Cu3Au2Pt [C2/m], point defect Pt_{Au}^{×} (site 2 of 3), 36-atom cell, from the pure elements
functional: rev-vdW-DF2
remark: doubtful: it includes the strain energy of another functional's geometry
formation enthalpy: -0.19 eV

Ga2InP3 [P2], point defect V_{P}^{×} (next to 3 Ga and 1 In), 24-atom cell, from the pure elements
functional: r²SCAN
formation enthalpy: 3.02 eV

K2ScTlI6 [R3], neutral Tl-on-I antisite (site 1 of 2), 30-atom cell, from the pure elements
functional: r²SCAN
remark: doubtful: it includes the strain energy of another functional's geometry
formation enthalpy: 3.29 eV

Ga5Ba5Si [P-6m2], point defect Si_{i}^{×}, 33-atom cell, from the pure elements
functional: PET-MAD-S 1.6 (machine-learned potential)
formation enthalpy: 0.21 eV

BaLaAuTe3 [Cmcm], neutral Te-on-Au antisite, 36-atom supercell, referenced to the pure elements
functional: HSE06
remark: doubtful: it includes the strain energy of another functional's geometry
formation enthalpy: 1.88 eV

La2Ag3InAl4 [P-4m2], neutral Ag vacancy (5-fold site), 30-atom cell, from the pure elements
functional: PBEsol
formation enthalpy: 0.86 eV

InZnBa [C2/m], point defect Zn_{i}^{×}, 24-atom cell, from the pure elements
functional: r²SCAN
formation enthalpy: 0.65 eV

ordered Rb0.5Li0.5Br [Immm], point defect Li_{i}^{×}, 40-atom cell, from the pure elements
functional: HSE06
remark: doubtful: it includes the strain energy of another functional's geometry
formation enthalpy: 1.36 eV